r2SCAN+rVV10 predicts that P21/c-phase HfO₂ with 6.25% of cation sites Al, 3.12% of cation sites Ce and 1.56% of O sites vacant to compensate charge (no applied stress, one SQS realization with cell contents Hf₂₉Al₂CeO₆₃) has a monoclinic angle of 99.1 degrees and a volume per cation site of 34.08 Å³.